We ran PW91 on Cu6GaPb [Pmm2, No. 25] (-2% strain applied along the [100] axis) and found that its electronic density of states near the Fermi level (within about 0.2 eV) is 0.289 states/eV per atom. When Ag5AuSn2 [Pm] is calculated with PBEsol, the electronic density of states near the Fermi level (within about 0.2 eV) is 0.264 states/eV per atom. When PrHg2 [P6/mmm, No. 191] is calculated with SCAN (remark: not the ground state; doubtful: it relaxed to a cell whose proportions differ from the given one's by over 8%), the electronic density of states near the Fermi level (within about 0.2 eV) is 1.311 states/eV per atom, the average vF is 2.243 10⁵ m/s, the degree of spin polarisation around EF is 69.21 % and the max. atomic spin moment ms is 2.184 μ_B. We ran revPBE+D3(BJ) on AgTe3 [Im-3m] (remark: doubtful) and found that its electronic density of states near the Fermi level (within about 0.2 eV) is 0.413 states/eV per atom and its average vF is 8.104 10⁵ m/s. We ran TPSS on HfTiTe4 [Cmmm, No. 65] and found that its electronic density of states near the Fermi level (within about 0.2 eV) is 0.279 states/eV per atom. We ran TPSS on Li3Ag [P63/mmc] and found that its electronic density of states near the Fermi level (within about 0.2 eV) is 0.355 states/eV per atom. When Na6CSe [R-3m, No. 166] is calculated with PBEsol, the electronic density of states near the Fermi level (within about 0.2 eV) is 0.477 states/eV per atom. We ran rev-vdW-DF2 on TaNbO2S2 [Cm] (+1.6% biaxial strain in the (100) plane) and found that its electronic density of states near the Fermi level (within about 0.2 eV) is 0.435 states/eV per atom. We ran r²SCAN on a sheet of TaPtS3Se (+1% biaxial strain in its plane) and found that its electronic density of states near the Fermi level (within about 0.2 eV) is 0.620 states/eV per atom. We ran PW91 on Mn2Cu3 [C2/m, No. 12] and found that its electronic density of states near the Fermi level (within about 0.2 eV) is 0.742 states/eV per atom, its degree of spin polarisation around EF is -23.00 % and its max. atomic spin moment ms is 2.933 μ_B. When CsK [Pm-3m] (-1% biaxial strain in the (001) plane) is calculated with WC, the electronic density of states near the Fermi level (within about 0.2 eV) is 0.989 states/eV per atom, the average vF is 4.368 10⁵ m/s, the energy difference ΔE with respect to the unstrained lattice is -0.030 meV per atom and the mean in-plane stress (negative in compression) is -0.001 GPa. When Tl3CeF6 [Fm-3m] is calculated with WC, the electronic density of states near the Fermi level (within about 0.2 eV) is 0.991 states/eV per atom, the degree of spin polarisation around EF is 77.44 % and the max. atomic spin moment ms is 0.646 μ_B.